DFT results

| Compound | Case | Functional | Remark | Stable defect charge at E<sub>F</sub> − E<sub>V</sub> = 0, with E<sub>V</sub> that of a-InGaZnO<sub>4</sub> [e] | Most stable charge state when E<sub>F</sub> lies at the CBM of a-InGaZnO<sub>4</sub> [e] |
|---|---|---|---|---|---|
| substitutional In on an Si site near the amorphous SiO<sub>2</sub>/amorphous InGaZnO<sub>4</sub> interface | 0.2 Å into the amorphous SiO2 from interface 1, at a site bonded to 4 O | TASK | one site in one model; shallow levels aren't counted | 0.00 | -1 |